pyrochlore Y2Ru2O7, double counting: following, kelvin: 600 | r2SCAN+DMFT at 600 K, paramagnetic | paramagnetic DMFT band gap 0.0 eV | largest long-lived local moment along one axis in paramagnetic DMFT 1.62 μB | largest single-axis instantaneous local moment from dynamical mean-field theory 2.03 μB
L10 FePd [P4/mmm], double counting: fixed, kelvin: 600 | r2SCAN+DMFT at 600 K with a fixed double counting, paramagnetic | paramagnetic DMFT band gap 0.0 eV | largest long-lived local moment along one axis in paramagnetic DMFT 2.71 μB | largest single-axis instantaneous local moment from dynamical mean-field theory 2.88 μB